{"formula": "TbMn2Ge2", "sg": "I4/mmm", "xc": "r2SCAN", "smallest principal plasma frequency [eV]": 1.59, "maximum plasma frequency over all directions [eV]": 2.00, "plasma frequency along the a axis [eV]": 1.59, "ħω_p,b [eV]": 1.59, "c-axis plasma energy ħω_p [eV]": 2.00, "rms electron velocity at the Fermi level [10⁵ m/s]": 1.96}
{"formula": "ScMgIn", "sg": "P-62m", "xc": "r2SCAN+rVV10", "smallest principal plasma frequency [eV]": 1.52, "maximum plasma frequency over all directions [eV]": 2.26, "plasma frequency along the a axis [eV]": 1.52, "ħω_p,b [eV]": 1.52, "c-axis plasma energy ħω_p [eV]": 2.26, "rms electron velocity at the Fermi level [10⁵ m/s]": 4.14}
{"formula": "BaCu2Al3", "sg": "Cmcm", "xc": "r2SCAN", "smallest principal plasma frequency [eV]": 1.89, "maximum plasma frequency over all directions [eV]": 3.56, "plasma frequency along the a axis [eV]": 1.89, "ħω_p,b [eV]": 3.56, "c-axis plasma energy ħω_p [eV]": 3.22, "rms electron velocity at the Fermi level [10⁵ m/s]": 5.62}
{"formula": "Ho2Ir2Si", "sg": "C2/c", "xc": "r2SCAN", "smallest principal plasma frequency [eV]": 2.33, "maximum plasma frequency over all directions [eV]": 3.62, "plasma frequency along the a axis [eV]": 2.57, "ħω_p,b [eV]": 2.51, "c-axis plasma energy ħω_p [eV]": 3.58, "rms electron velocity at the Fermi level [10⁵ m/s]": 3.07}